Within r²SCAN, Mn3Cu3AsP2 (P-62m, #189) is found to have a site magnetic moment (max.) of 4.08 μB, a magnetic polarization J of 0.45 T, a magnitude of the spin polarization at the Fermi level of 40 % and an energy gain of the FM state over the most stable alternative spin configuration of -249 meV per magnetic atom.